Simulation summary

Crystal, Symmetry, Case, Method, Volumetric mass density [g cm⁻³], Atomization energy per atom [eV atom⁻¹]
cubic Li32Te15, Im-3m, no spin, r²SCAN+rVV10, 3.30, 3.01